## BPS$_3$ (P2$_1$2$_1$2$_1$, #19)
HSE06 hybrid DFT results
calculated least direct gap: 3.52 eV

## europium cadmium antimonide EuCd$_2$Sb$_2$ (P$\bar{3}$m1, #164)
r2SCAN meta-GGA results
energy of formation: -0.64 eV per atom